According to r²SCAN on r²SCAN+rVV10 geometries, intact adsorbed SiH2(NEt2)2 on bare Pnma-NiSi(010) (shortest cell edge along b) (adsorbed at an areal density of 0.44/nm²) (remark: the thin slab distorts; the surface is metastable, as it has a lower form) has a work function (WF) of the surface with the adsorbed species of 3.88 eV.
According to LAK on r²SCAN geometries, an O atom (bonded to 2 Ga and 1 Zn; 2.79 Å from the defect) at an O vacancy with one H 3.2 Å away (charge -1; as H on metal; the missing O was bonded to 1 In, 1 Ga and 2 Zn; the metals nearest to the vacant site are Ga at 1.5 Å, In at 1.9 Å, Zn at 2.2 Å, In at 3.0 Å and In at 3.6 Å) in amorphous oxide with a metal composition of In:Ga:Zn = 2:1:2 (remark: such values missed their lab check; a learned potential made the glass; metals trap two of the electrons, and in HSE06 such forms are almost never as stable as charge +1) has a ¹⁷O quadrupole coupling constant (C_Q) of 4.66 MHz.
At the PBE0-D3(BJ)/SMD//B3LYP-D4 level, the aqueous oxidation of the Si-Si bond of SiHF-Si on an edge of a ten-atom cage cut from silicon and capped with H, as on a (100) face (a cluster model of silicon) by H2O2 with HCl (3 further explicit waters, etchant at 1 mol/L, its parts already together, one-step oxidation) (remark: this method missed its lab check) shows a maximum Gibbs energy rise from the reactants or any minimum to a later transition state at 25 °C of 83.5 kJ mol⁻¹ and a decadic logarithm of the Eyring–Polanyi rate per bond in s⁻¹ at 25 °C with the pre-formed etchant complex at 1 mol dm⁻³ of -1.8.
According to r²SCAN+rVV10 on rescaled r²SCAN geometries, B bound to the Al vacancy in Mo3Al (space group Pm-3n) (B neighboring 12 Mo, incl. Al vacancy formation, μ_B from B2H6 with H2 as product, μ_Al from pure Al) (remark: not checked against measurements) has an E_sol (no ZPE) of 1.86 eV and an impurity solution energy after r2SCAN zero-point correction of 1.46 eV.
At the optB88-vdW//rev-vdW-DF2 level, SiH3CH3 adsorbed on Co/Si-terminated CoSi(100) precovered with 1.3 iPr-amd per nm² (1.56 nm² cell, iPr-amd: N,N'-diisopropylacetamidinate) (remark: the same calculation in rev-vdW-DF2 missed its lab check on clean surfaces; it may split as it lands; the clean surface's cell may differ in width) shows an E_ads − E_ads(clean surface), positive if weaker of 0.04 eV.
According to r²SCAN+rVV10, polar Pca2₁ Hf0.5Zr0.5O2 containing Pr on 18.8% of cation sites together with compensating O-site vacancies on 4.69% of O sites (fully relaxed, single Hf13Zr13Pr6O61 SQS) (remark: the polar phase is strongly distorted) has an average Bader charge of Pr of 2.22 e, an average Bader charge of Hf of 2.72 e, an average Bader charge of Zr of 2.68 e and an average Bader charge of O of -1.37 e.
At the r²SCAN ΔSCF on r²SCAN+rVV10 geometries level, a C atom (bonded to H, O and 2 C) of intact adsorbed iPrOH on clean GaN(10-10) (adsorbed at an areal density of 1.01/nm²) (remark: not checked against measurements; at best metastable, as a reacted form is lower) shows a carbon 1s core-level binding-energy shift relative to carbon bonded to H, O and 2 carbon in gaseous 2-propanol of -0.50 eV, an initial-state part of the C 1s shift (relative to C bonded to H, O and 2 C in gaseous iPrOH) of 1.09 eV and a final-state (screening) part of the C 1s shift (relative to C bonded to H, O and 2 C in gaseous iPrOH) of -1.59 eV.
At the harmonic transition-state theory on optB88-vdW//rev-vdW-DF2 level, the reaction Ru(Me-amd)2(CO)2* → Ru(CH3NC(CH3)NCH2)(Me-amd)(CO)2* + H* on Ru(0001) precovered with 1.9 Me-amd per nm² (1.59 nm² cell, Me-amd: N,N'-dimethylacetamidinate) (remark: the same calculation in rev-vdW-DF2 missed its lab check on clean surfaces' barriers; may be too fast, as any rise to the separated fragments isn't counted) shows a log10 k_f(200 °C) in s⁻¹ of 8.7, a log10 k_f(300 °C) in s⁻¹ of 9.5, a log10 k_f(400 °C) in s⁻¹ of 10.0 and a common logarithm of the reaction probability per surface collision from the gas phase at 300 °C, layer blocking not included of 0.0.
At the r²SCAN+rVV10 level, a free-standing HfO2 slab (parent phase: polar orthorhombic Pca21, orientation: (010), cation layers: 2) (polar axis along c, in-plane lattice parameters relaxed, areas refer to the as-cut cell, clean surfaces) (remark: not checked against measurements; the film left that phase as it relaxed, and what it became depends on the search; the k-mesh can miss a band edge) shows a VBM depth below the mean vacuum level of the two faces of 8.76 eV, an electron affinity referenced to the mean vacuum level of the two surfaces of 3.15 eV and a calculated VBM–CBM gap (counting any surface states) of 5.6 eV.
According to r²SCAN+rVV10, the band of the bend of SiH bonded to three Si (the lower in wavenumber of 2 such; one mode per cell) at the reacting site after the step BH3(g) → BH2* + H* (at the two atoms of one dimer (bare Si and bare Si)) on clean Si(001)-2×1 (2.4 nm² cell) (remark: not checked against measurements; the product may have lower forms) has an IR intensity per cell with the field normal to the surface of 0.3 km/mol.
According to r²SCAN with a full core hole, a hydroxyl's O at interstitial H (charge +1) in amorphous gallium-zinc oxide (1:5 Ga:Zn) (remark: such values missed their lab check; a learned potential made the glass; some sites include a lasting rearrangement of the glass) has a ΔE_onset at the O K absorption edge (same atom, with defect minus without), mean over 28 sites of 1.69 eV, an O K-edge absorption onset shift relative to the same atom without the defect, minimum over 28 sites of 1.00 eV, an O K-edge absorption onset shift relative to the same atom without the defect, maximum over 28 sites of 2.12 eV, a 1σ width of the distribution of O K-edge absorption onset shifts over 28 sites of 0.28 eV, a mean shift of the O K-edge absorption onset for the 5 sites coordinated by 1 Ga and 2 Zn, relative to the same atom in the defect-free structure of 1.57 eV and an average defect-induced shift in the absorption onset of the O K edge, same atom with and without the defect, for the 19 absorbing sites bonded to 3 Zn of 1.72 eV.
At the PBE0-D3(BJ)/SMD//B3LYP-D4 level, Si-C scission in Si(OH)F2-CH2SiH3 by 2HF in water (SiC or SiCO cluster model) (+3 explicit H2O, [etchant] = 1 mol/L, preassociated, alternative path 2 (not the lowest), associative) (remark: this method missed its lab check) shows a maximum Gibbs energy rise from the reactants or any minimum to a later transition state at 25 °C of 147.5 kJ mol⁻¹.
At the DFT-HSE06 level, Sb replacing Y in cubic yttrium oxide (space group Ia-3) (charge -3, spin 1/2, on the Y site with 6 O at a mean 2.28 Å, about C2 symmetry, nucleus: O with 3 Y at 2.12 to 2.19 Å, 3.32 Å from the atom with the most spin, mean of 2 alike) (remark: this charge is never the stable one; the sign means little, as η is near 1) shows a quadrupolar coupling constant χ of oxygen-17 of 1.00 MHz and an electric field gradient asymmetry parameter of 0.93.
According to PBE0-D3(BJ)/SMD//B3LYP-D4, the aqueous cleavage of the Si-N bond of Si(NH2)2(OH)-NHSiH3 (a cluster model of silicon nitride) by HF2⁻ (no further explicit waters, etchant at 1 mol/L, associative path) (remark: this method missed its lab check; with so few waters the separated reactants lie too high, so the etchant seems too reactive) has a ΔG of the reactant complex vs. separated reactants (25 °C) of 5.7 kJ mol⁻¹, a ΔG_TS1 relative to the sum of the isolated reactants (Si–F bond making, T = 25 °C) of 62.3 kJ mol⁻¹, a relative Gibbs energy of intermediate 1 (adduct, 25 °C, separated reactants = 0) of -9.5 kJ mol⁻¹, a Gibbs free energy of the second transition state (H transfer) relative to the separated reactants at 25 °C of 65.2 kJ mol⁻¹, a relative Gibbs energy of the adduct INT2 (25 °C, separated reactants as zero) of 21.9 kJ mol⁻¹ and a ΔG(separated reactants → product complex) at 25 °C of -26.1 kJ mol⁻¹.
At the r²SCAN+rVV10 level, a loss peak (mostly the O-H stretch of weakly hydrogen-bonded OH bonded to Si) in the infrared difference spectrum (after less before, reacting groups only, field normal to the surface, 20 cm-1 line width) of the step O-SiMe3* + AlMe3 → O-AlMe2* + SiMe4 (earlier: SiMe3(NMe2) binds at O-H and loses NMe2 as HNMe2) on α-cristobalite SiO2(101) with 4.9 single silanols per nm² (1.6 nm² cell) (remark: such values missed their lab check in r2SCAN+rVV10; the product may have lower forms) shows a harmonic frequency of 3696 cm-1.
According to DFT-r2SCAN, a N–P defect pair (N_C–P_C) in 4H-silicon carbide (most favourable atomic arrangement for each defect charge) (remark: its two charges lie on unlike sites or axes; not checked against measurements) has a (0/+) thermodynamic transition level above the valence band edge of 2.24 eV, a ∂(ε(+1/0) − E_VBM)/∂P of 6 meV/GPa and a pressure coefficient of the energy separation from the (+1/0) level up to the CBM of -3 meV/GPa.